Simulation summary

compound	symmetry	theory	ΔHf [eV atom⁻¹]
CoFe	R-3m	PET-OMat-S (machine-learned potential)	0.06
Sc6Se2Te7	C2/m	rev-vdW-DF2	-1.30
Nb4CN3	Pm-3m	DFT-PBE	-0.91
A15 V3Ir	-	DFT-PBE	-0.51